Simulation summary

Q: What does r²SCAN give for the (112̄0) face of BaRh₂Zn (R3m) (4.4 Å film) (remark: doubtful)?
A: The work function is 3.7 eV.

Q: What does SOGGA give for the (110) surface of Nb5Te4 (I4/m) (21.8 Å film)?
A: The work function is 3.8 eV.

Task: estimate the r²SCAN result for the (110) surface of InGa4Al (C2/m) (11.8 Å film).
Answer: work function 4.4 eV

Task: estimate the r²SCAN result for the (101) face of Co₂N₂Sr (I4/mcm) (12.1 Å film).
Answer: work function 3.6 eV

Task: estimate the GGA-PBEsol result for the (001) surface of Sr2IrN2 (I4/mmm) (18.6 Å film).
Answer: work function 1.8 eV

Task: estimate the DFT-LDA result for the (0001) face of copper diselenide (P6₃/mmc) (9.7 Å film).
Answer: work function 6.3 eV

Task: estimate the HSE result for the (100) surface of MgHf2Ni2 (P4/mbm) (10.8 Å film).
Answer: work function 3.8 eV

Q: What does r²SCAN give for the (100) face of FeLaP₂Ru (I4̄m2) (3.9 Å film)?
A: The work function is 4.4 eV.

Task: estimate the HISS result for the (112̄0) face of BaInRh₂ (R3̄m) (11.5 Å film).
Answer: work function 3.1 eV

Q: What does r²SCAN give for the (110) surface of Ba2Cd (I4/mmm) (17.8 Å film)?
A: The work function is 2.5 eV.

Q: What does r2SCAN+D3(BJ)-ATM give for the (110) face of GaInLa₂ (Fm3̄m) (16.2 Å film)?
A: The work function is 2.9 eV.

Q: What does GGA-PBEsol give for the (11-20) surface of Nb4B2SnS (P-6m2) (4.9 Å film)?
A: The work function is 4.0 eV.